| Crystal | Space group | System | Method | Remark | Result |
|---|---|---|---|---|---|
| NiRu3Co4 | #21 | - | HSE06 | - | net magnetic moment 1.57 μB/atom |
| HfRuI6 | #162 | - | LDA | - | formation energy -0.96 eV/atom |
| SnSi2O6 | #5 | - | r2SCAN+D3(BJ)-ATM | - | static dielectric constant 5.6 |
| CoZn | #221 | - | r2SCAN | - | volume 11.6 Å³/atom |
| Hf3ZrCN3 | #156 | - | r2SCAN | - | phonon-limited resistivity at 300 K 25.0 μΩ cm |
| LuH2Cl | #166 | - | optPBE-vdW | - | hole mass (harmonic mean over directions) 0.239 m_e; shear modulus (Hill average) 24.13 GPa; Young's modulus (Hill average) 60.51 GPa; elastic constant C11 139.5 GPa; elastic constant C12 37.96 GPa |
| AgTe2S | #8 | - | PBEsol | doubtful | phonon-limited resistivity at 300 K 93.1 μΩ cm |
| BiGaO3 | Pcca | - | B1WC | - | calculated band gap 3.05 eV |
| WMoNi2 | #6 | - | MACE-MPA-0 (machine-learned potential) | - | bulk modulus 243 GPa |
| NiPdZn2As2 | #115 | - | BEEF-vdW | - | formation energy -0.23 eV/atom |
| SnSi3O8 | Pmmm | - | r2SCAN | - | volume 8.9 Å³/atom |
| Co7Al | #225 | +1.5% [001] uniaxial strain | OFR2 | - | density of states within about 0.2 eV of the Fermi level 0.929 states/eV per atom; spin polarisation near the Fermi level -57.16 %; largest spin moment on one atom 1.649 μB; energy relative to the unstrained cell 0.798 meV/atom; uniaxial stress, positive in tension 1.683 GPa |
| chalcopyrite AgGaSe2 | - | - | HSE06 | - | lowest optical phonon at the zone centre (negative if imaginary) 31.05 cm⁻¹ |
| Ag5Sn | #5 | (100)-plane biaxial strain: -3%, cell clamped out of plane | vdW-DF3-opt2 | - | density of states within about 0.2 eV of the Fermi level 0.267 states/eV per atom |
| Ca2MgSe3 | Immm | - | r2SCAN | - | mean electronic relative permittivity 5.347; long-wavelength refractive index (mean over directions) 2.312 |
| Cd2SnSe4 | #121 | - | PET-OMat-S (machine-learned potential) | - | formation energy -0.50 eV/atom |